HfMnB (P-62m) | optB88-vdW | net moment: 0.48 μB/atom
HfZrVSe6, free-standing 2D crystal, in-plane εxx = εyy = +2% | PBEsol | net moment: 0.23 μB/atom
Nb3VO8 (Cmmm) | HSE06 (remark: not the ground state) | net moment: 0.33 μB/atom
Mn2CoNiP2 (Pmn2_1) | PBEsol | net moment: 0.85 μB/atom